1. substitutional N on an O site with added H near the amorphous HfO2/amorphous InGaZn4O7 interface, distance from interface 1 into the amorphous InGaZn4O7: 0.5 Å: HISS (remark: one site in one model; the passivant doesn't stay bonded at the defect; its depth differs with its charge; the same calculation in HSE06 missed its lab check) Et − Ev (+3/+2), a-InGaZn4O7 2.28 eV, Et − Ev (+3/0), a-InGaZn4O7 2.22 eV, Et − Ev (+2/0), a-InGaZn4O7 2.19 eV
2. hydrogen interstitial near the heterointerface of an amorphous Al2O3 film on amorphous InGaZn4O7, 2.2 Å deep in the amorphous InGaZn4O7 measured from interface #1, number of bonds: 1 to O for charge +1 e, 2 to Ga for charge -1 e: TASK (remark: one site in one model; a metastable level in HSE06; the glass itself may hold the carrier; the same calculation in HSE06 missed its lab check) Et − Ev (0/-1), a-InGaZn4O7 0.66 eV